Calculations on orthorhombic CsK2PuO5 (Immm) with r2SCAN+U yield a nearest neighbours (Pu–O) of 1.93 Å, a nearest neighbours (K–O) of 2.71 Å and a nearest neighbours (Cs–O) of 3.22 Å.
With r2SCAN, we obtain for tetragonal CdO (P42/mnm) a nearest neighbours (Cd–O) of 2.16 Å.
With r2SCAN+rVV10, we obtain for Fr2K5O2Br3 (I4/mmm) a nearest neighbours (K–O) of 2.59 Å, a nearest neighbours (Fr–O) of 2.78 Å and a nearest neighbours (K–Br) of 3.41 Å.
Calculations on hexagonal Ca2Rh3Ir (P63/mmc) with r2SCAN yield a nearest neighbours (Rh–Rh) of 2.61 Å, a nearest neighbours (Rh–Ir) of 2.67 Å and a nearest neighbours (Ca–Rh) of 3.08 Å.
Calculations on Li6FeN4 (P42/nmc) with r2SCAN yield a nearest neighbours (Fe–N) of 1.75 Å and a nearest neighbours (Li–N) of 1.97 Å.
With r2SCAN, we obtain for cubic Y12Ni6Te (Im-3) a nearest neighbours (Ni–Ni) of 2.41 Å, a nearest neighbours (Y–Ni) of 2.61 Å and a nearest neighbours (Y–Te) of 3.54 Å.
Calculations on monoclinic La2CuFeO6 (C2/m) with r2SCAN+U yield a nearest neighbours (Fe–O) of 1.97 Å, a nearest neighbours (Cu–O) of 1.98 Å and a nearest neighbours (La–O) of 2.41 Å.
Calculations on Sr6RhRu2O12 (C2/m) with r2SCAN yield a nearest neighbours (Ru–O) of 1.92 Å, a nearest neighbours (Rh–O) of 1.98 Å and a nearest neighbours (Sr–O) of 2.41 Å.
Calculations on hexagonal TiGe2 (P6222) with r2SCAN yield a nearest neighbours (Ge–Ge) of 2.67 Å and a nearest neighbours (Ti–Ge) of 2.67 Å.
Calculations on DyRuSi (Pnma) with r2SCAN yield a nearest neighbours (Ru–Si) of 2.43 Å and a nearest neighbours (Dy–Ru) of 2.92 Å.
Calculations on trigonal RbLaCu2P2 (P-3m1) with r2SCAN yield a nearest neighbours (Cu–P) of 2.37 Å, a nearest neighbours (La–P) of 3.06 Å and a nearest neighbours (Rb–Cu) of 3.51 Å.
Calculations on RbGeB3O7 (Pna21) with r2SCAN yield a nearest neighbours (B–O) of 1.35 Å, a nearest neighbours (Ge–O) of 1.73 Å and a nearest neighbours (Rb–O) of 2.87 Å.
With r2SCAN+rVV10, we obtain for monoclinic C2H8N10 (P21/c) a nearest neighbours (H–N) of 1.01 Å, a nearest neighbours (N–N) of 1.32 Å and a nearest neighbours (C–N) of 1.33 Å.
With r2SCAN, we obtain for Ca2Cu2Ga (Immm) a nearest neighbours (Cu–Ga) of 2.53 Å and a nearest neighbours (Ca–Cu) of 3.06 Å.
Calculations on orthorhombic Ag2HgSeI2 (Cmc21) with r2SCAN+rVV10 yield a nearest neighbours (Hg–Se) of 2.49 Å, a nearest neighbours (Ag–Se) of 2.67 Å and a nearest neighbours (Ag–I) of 2.79 Å.
With r2SCAN, we obtain for hexagonal ScRuSi (P-62m) a nearest neighbours (Ru–Si) of 2.41 Å and a nearest neighbours (Sc–Si) of 2.69 Å.
With r2SCAN, we obtain for hexagonal ScPdAs (P-62m) a nearest neighbours (Pd–As) of 2.53 Å and a nearest neighbours (Sc–As) of 2.75 Å.
With r2SCAN+rVV10, we obtain for Sn3Se2S (P-3m1) a nearest neighbours (Sn–S) of 2.91 Å and a nearest neighbours (Sn–Se) of 2.98 Å.
Calculations on monoclinic Cs2AmO2Cl4 (C2/m) with r2SCAN+rVV10 yield a nearest neighbours (Am–O) of 1.73 Å, a nearest neighbours (Am–Cl) of 2.66 Å and a nearest neighbours (Cs–O) of 3.41 Å.
With r2SCAN, we obtain for rhombohedral Sc4CoRu2In (R-3m) a nearest neighbours (Sc–Co) of 2.65 Å, a nearest neighbours (Sc–Ru) of 2.73 Å and a nearest neighbours (Sc–In) of 2.90 Å.
Calculations on orthorhombic AlBr2Cl (Amm2) with r2SCAN+rVV10 yield a nearest neighbours (Al–Cl) of 2.33 Å and a nearest neighbours (Al–Br) of 2.49 Å.